According to r2SCAN, In4Ga2P3Sb2As in Cm (remark: doubtful: it includes the strain energy of another functional's geometry) has an alloy formation enthalpy from the Cm parent compounds In4Ga2P3Sb3 and In4Ga2P3As3 of 10.62 meV/atom.